Calculated properties

Crystal; Symmetry; System; Functional; Remark; N_p↑ − N_p↓ in the atom's PAW sphere [electrons]
baddeleyite-type hafnium dioxide; -; substitutional As on the Hf site (AsHf), charge -2, spin 1/2, about C1 symmetry, nucleus: O with 3 Hf at 2.04 to 2.14 Å, 2.86 Å from the atom with the most spin; HSE06; this charge is never the stable one; 0.006
alpha-quartz silicon dioxide; -; F–Sn complex (FO–SnSi), charge 0, spin 1/2, about C1 symmetry, nucleus: O with 2 Si at 1.62 to 1.63 Å, 3.15 Å from the atom with the most spin; HSE06; -; 0.014
alpha-aluminium oxide; No. 167; substitutional Cu on the Al site (CuAl), charge +1, spin 1/2, about C1 symmetry, nucleus: O with 3 Al at 1.88 to 1.98 Å and 1 Cu at 1.99 Å, 1.99 Å from the atom with the most spin; HSE06; -; 0.154
beta-trisilicon tetranitride; No. 176; vacancy–O complex (v_Si–Oᵢ), charge +3, spin 1/2, about C1 symmetry, nucleus: N with 1 N at 1.35 Å and 2 Si at 1.79 to 1.89 Å, 1.35 Å from the atom with the most spin; HSE06; -; 0.152